Calculated properties

Formula & Symmetry & Case & Method & Remark & Result \\
\hline
(0001)-oriented wurtzite-type AlN between Ru(0001) electrodes at zero bias & - & 8 cation planes thick, hcp Ru strained to fit the film, abrupt single-domain model, with 1/3 H added for each outermost cation at its top interface, polarized away from the top interface, planes counted from the interface that the polarization points away from & r2SCAN+rVV10 & not checked against measurements & polar cation–anion off-centring along the film normal in cation layer 1 0.56 angstrom; polar cation–anion off-centring along the film normal in cation layer 2 0.59 angstrom; polar cation–anion off-centring along the film normal in cation layer 3 0.59 angstrom; polar cation–anion off-centring along the film normal in cation layer 4 0.59 angstrom; polar cation–anion off-centring along the film normal in cation layer 5 0.59 angstrom; polar cation–anion off-centring along the film normal in cation layer 6 0.59 angstrom \\
hafnon (hafnium silicate) & - & F$_\text{O}$–Si$_\text{Hf}$, charge -1 & r²SCAN & such values missed their lab check; the frozen core may make Si's shifts 10 to 20% too large & Si 2p initial-state CLS (binding-energy scale, perfect-crystal reference) of one atom at a distance of 1.3 Å from the defect centre -1.66 eV; Si 2p initial-state CLS (binding-energy scale, perfect-crystal reference) of one atom at a distance of 2.9 Å from the defect centre 0.32 eV; Si 2p initial-state CLS (binding-energy scale, perfect-crystal reference) of one atom at a distance of 3.0 Å from the defect centre -0.80 eV; Si 2p initial-state CLS (binding-energy scale, perfect-crystal reference) of one atom at a distance of 4.0 Å from the defect centre -0.79 eV \\
a 6-atom Cu cluster on bare InP(110) & - & lowest form found, unreacted with the surface & HSE06+D3(BJ)//r2SCAN+rVV10 & the same calculation in r2SCAN+rVV10 missed its lab check; may include a change of the surface itself; an atom lies within the surface; includes a change of depth between the clusters; rests on an intact structure that is metastable against reacting with the surface; the flat form isn't level & fragmentation energy into adsorbed clusters of 4 and 2 atoms -0.16 eV \\
Ga vacancy near the interface of Al$_{2}$O$_{3}$ on In$_{0.5}$Ga$_{0.5}$As(001) with As surface termination & - & 2.4 Å into the In0.5Ga0.5As from interface 2, the lower As-terminated (001) face of In0.5Ga0.5As against Al2O3, at a site bonded to 4 As & r²SCAN & one site in one model; one charge is only metastable; not converged with the cell's size; the same calculation in HSE06 missed its lab check & defect transition level (-2/-3) above E$_{V}$ of In$_{0.5}$Ga$_{0.5}$As 0.53 eV \\
amorphous oxide with a metal composition of In:Ga:Zn = 10:1:1 & - & Ga atom (neighbours O at 1.83, 1.85 and 1.87 Å; H at 1.63 Å; nearest metal Ga at 2.98 Å; 1.63 Å from the defect) at an O vacancy holding one H (charge +1; as H on metal; the missing O was bonded to 2 Ga and 1 Zn; nearest metals Ga at 1.8 Å, Zn at 1.9 Å, Ga at 2.8 Å, Ga at 3.2 Å and In at 3.5 Å) & r²SCAN & not checked against measurements; a learned potential made the glass; without the cell's charged background, about 0.2 eV higher per unit of positive charge; with the core hole its sign may differ & initial-state Ga 1s core-level shift (CLS) from the mean Ga binding energy in the defect-free film 0.10 eV; initial-state gallium 1s core-electron binding energy minus that of the same atom without the defect 0.17 eV \\
rutile tin dioxide & - & Cr$_\text{Sn}$, charge +2, spin 1, about C2v symmetry, nucleus: Sn with 6 O at 2.05 to 2.13 Å, 3.16 Å from the atom with the most spin, mean of 2 alike & DD-PBE0 on HSE06 geometries & - & net spin within the atom's Voronoi cell 0.010 electrons \\
B diffusion along the Σ7 (321)[-111] symmetric tilt grain boundary in fcc Ir & - & - & GGA-PBEsol & the same calculation in r2SCAN missed its lab check & barrier to interstitial diffusion of B along [$\bar{1}$11] 1.14 eV; barrier to interstitial diffusion of B along [1$\bar{4}$5] 2.07 eV \\
diffusion of the pair of substitutional W and a vacancy on Si sites along the (211) twin boundary in C11b MoSi2 & - & - & r²SCAN & not checked against measurements & migration energy along [1$\bar{2}$0] 3.09 eV; migration energy along [21$\bar{5}$] 3.64 eV; lowest activation energy for migration along the boundary minus that in the bulk 1.98 eV \\
cubic Y2O3 & Ia-3 & Al on Y's site next to interstitial H, charge 0, spin 1/2, on the Y site with 6 O at a mean 2.28 Å, about C1 symmetry, nucleus: O with 4 Y at 2.23 to 2.31 Å and 1 H at 2.49 Å, 2.49 Å from the atom with the most spin & HSE & this charge is never the stable one & isotropic hyperfine interaction with the oxygen-17 nucleus -10.4 MHz; A$_{dip}$(¹⁷O) (A∥ = A$_{iso}$ + 2A_dip) -5.82 MHz; ¹⁷O quadrupolar coupling constant C$_{Q}$ -0.52 MHz; η$_{EFG}$ 0.86; net spin within the atom's Voronoi cell 0.032 electrons; spin-up minus spin-down s occupation in the atom's PAW sphere 0.001 electrons \\
MoOCl$_{3}$_ads → MoCl$_{3}$_ads + O_ads on silicon-terminated Mo$_{5}$Si$_{3}$(110) & - & - & optB88-vdW//rev-vdW-DF2 & the same calculation in rev-vdW-DF2 missed its lab check; a bond is so stretched that an adsorbate may be little more than its pieces; the barrier may be far too high, as the path may not begin at the reactant's lowest pose & forward activation barrier from the adsorbed reactant 0.71 eV \\
α-AlF$_{3}$(01$\bar{1}$2), 5c site & - & ligand transfer F* + HI → I* + HF, which hands I to a top Al atom (originally bonded to 5 F), 1.92 nm² cell & RPBE//r2SCAN+rVV10 & r2SCAN+rVV10 missed its lab check on barriers; a lower path may exist; no saddle was found & forward activation barrier starting from the adsorbed reactant 0.89 eV \\
otherwise H-covered Si(001)-2×1 & - & reaction Br* + H* → HBr(g) (recombinative desorption) at facing atoms of two dimer rows (Si-Br and Si-H), 2.36 nm² cell & HSE06-D3(BJ)//r2SCAN+rVV10 & its k-points omit Γ, so the gap may be too wide & calculated energy gap of the unreacted thin slab including surface states 2.40 eV; E$_{HOMO}$ (slab, vs. vacuum, before reaction) -5.73 eV; position of the initial slab's lowest empty electronic state relative to E$_{vac}$ -3.33 eV; calculated E$_{LUMO}$ − E$_{HOMO}$ of the thin slab after the step (surface states counted, any volatile product removed) 1.56 eV; vacuum-aligned highest occupied eigenvalue of the slab in the final state without any gas-phase product -5.32 eV; lowest unoccupied eigenvalue of the final-state slab (E$_{vac}$ = 0, any gas-phase product removed) -3.76 eV \\
amorphous In-Ga oxide (In:Ga = 1:2) & - & O atom (neighbours Ga at 1.87 Å (which has 4 O), Ga at 1.89 Å (4 O), Ga at 1.93 Å (4 O); 1.67 Å from the defect) at an O vacancy (charge +2; the missing O was bonded to 1 In and 2 Ga; nearest metals Ga at 2.0 Å, Ga at 2.1 Å, In at 2.2 Å, Ga at 3.3 Å and Ga at 3.5 Å), 1 eV broadening, energy scale calibrated to ZnO's measured peak & LAK with a full core hole on r2SCAN geometries & not checked against measurements; a learned potential made the glass & O K-edge σ$_{abs}$ at peak 1 of 2 1.49 Mb; O K-edge XANES peak height (absolute cross section, 2nd of 2 peaks) 1.05 Mb \\
antipolar orthorhombic (Pbca) ZrO2 with Sc on 9.38% of the cation sites and V on 9.38% of the cation sites & - & stress-free, one quasi-random Zr26Sc3V3O64 cell & r2SCAN+rVV10 & not checked against measurements & smallest pseudocubic lattice constant 4.986 angstrom; median of the three pseudocubic lattice parameters 5.053 angstrom; longest pseudocubic lattice constant 5.221 angstrom \\
α-quartz silica & No. 154 & P$_\text{Si}$–O$_\text{i}$, net spin 1 μB at charge 0 and 0 μB at charge -1, in a metastable form at charge 0 & HSE & such values missed their lab check & PL FWHM (0 K, electron capture, initial charge 0) 0.68 eV; full width at half maximum of the emission band at 0 K for hole capture at charge -1 0.64 eV \\
wurtzite gallium nitride & - & Li$_\text{Ga}$–P$_\text{N}$, charge -1, spin 1/2, about C3v symmetry, nucleus: N with 4 Ga at 1.95 to 1.96 Å, 3.4 Å from the atom with the most spin, mean of 3 alike & r2SCAN on HSE06 geometries & in a test radical the isotropic part was over 25% off the all-electron value & ¹⁴N isotropic hyperfine coupling constant 5.49 MHz; ¹⁴N anisotropic hyperfine constant b (A∥ = a + 2b) 1.85 MHz \\
4H-silicon carbide & - & Sc$_\text{Si}$–Ti$_\text{Si}$, 4H polytype, charge 0, spin 1/2, on the quasi-cubic site of Si and the quasi-cubic site of Si, about C1 symmetry, nucleus: Si with 4 C at 1.87 to 1.88 Å, 1.87 Å from the atom with the most spin & HSE & the isotropic part lacks core polarization & smallest-magnitude principal value of the ²⁹Si hyperfine tensor 27.8 MHz; median-magnitude eigenvalue of A(²⁹Si) 29.2 MHz; ²⁹Si HF tensor principal value A$_{ii}$ (largest in magnitude) 30.8 MHz \\
gas-phase addition of CH$_{3}$OH to Nb((CH$_{3}$)$_{3}$CN)(N(CH$_{3}$)$_{2}$)3 to give Nb((CH$_{3}$)$_{3}$CNH)(N(CH$_{3}$)$_{2}$)3(CH$_{3}$O) (with CH$_{3}$OH as the second reactant) & - & - & r2SCAN-D4//ωB97X-D3(BJ) & not checked against measurements & ΔH of reaction at 298 K -86.2 kJ mol⁻¹ \\
ScAl & No. 221 & chromium diffusion via vacancies, on Sc's site, paired with a vacancy of Sc & PBEsol on r2SCAN geometries & the same calculation in r2SCAN missed its lab check; the whole cell distorts, so it may depend on the cell's size; an upper bound & activation energy of diffusion at a fixed vacancy concentration 1.54 eV \\
zinc blende cadmium telluride & - & Ag$_\text{Cd}$–Cl$_\text{Te}$, charge 0, atom: Cl with 3 Cd at 2.75 to 2.76 Å, part of the defect & r²SCAN & - & net Bader charge on Cl in the ground state -0.68 e \\
N on O's site in amorphous Ga-Zn oxide (Ga:Zn = 1:1) & - & Fermi level at the conduction band minimum, against ½N2 and ½O2 & DD-PBE0 & a learned potential made the glass; not checked against measurements, and a related check on crystals missed; a single hole may be bound too weakly & formation energy spread (1σ) over sites at charge 0 0.19 eV \\
the gas-phase ligand exchange Rh(CH2CHCH2)3 + TiCl4 → Rh(CH2CHCH2)2Cl + Ti(CH2CHCH2)Cl3 & - & - & r2SCAN-D4//ωB97X-D3(BJ) & not checked against measurements; part of the path wasn't followed, so the barrier may be higher; a lower saddle may exist & enthalpy of the singlet transition state for step 1 of 2 relative to the separated reactants at 298 K 63.3 kJ mol⁻¹ \\
hydrolytic cleavage of the tin–oxygen bond of the SnO$_{2}$ model compound SnF$_{3}$-OSn(OH)$_{3}$ by H2O in an aqueous medium & - & 3 further explicit waters, in pure water, hydrolysis & LC-ωPBE-D3(BJ)/SMD//B3LYP-D4 & this method missed its lab check; the metal has fewer neighbors than in many solids, so may react far more easily than its film; the metal may hold too few waters; ωB97M-V's barriers on metals are below measured ones; forms with a further bridge, which can be much lower, were left out & overall free-energy barrier ΔG‡ (25 °C, largest climb from the reactants or any earlier minimum) 68.3 kJ mol⁻¹; log10 of the pseudo-first-order Eyring rate constant per bond in s⁻¹ at 25 °C in pure water 0.8 \\
La:HfO$_{2}$ in the non-polar Pbcn phase, with La on 12.5% of cation sites and compensating V_O on 3.12% of O sites & - & clamped to the polar phase's (001) plane at -2% biaxial strain, in its own lowest orientation, one quasi-random Hf28La4O62 cell & r²SCAN & not checked against measurements & smallest pseudocubic lattice constant 5.005 angstrom; median of the three pseudocubic lattice parameters 5.184 angstrom; longest pseudocubic lattice constant 5.693 angstrom \\